Simulation summary

HISS predicts that a C adatom dangling bond above a second-layer C, backed by three Si, near the SiO₂/4H-SiC interface on the polar faces (0.5 Å into the amorphous SiO2 from interface 1, the Si face, (0001), of 4H-SiC against SiO2, total charge +1, reaction: among the atoms of C-H + H on an anion, a step that breaks C-H and C-H and forms C-C, Si-C and H-H) (remark: one path at one site in one model; the same calculation in HSE06 missed its lab check) has an E_initial (ref. neutral dangling bond + H₂(g) + h⁺ at the 4H-SiC VBM) of -4.99 eV and a relative energy of the final state (reference: neutral DB, H₂ gas molecule, hole at E_V of 4H-SiC) of -2.83 eV.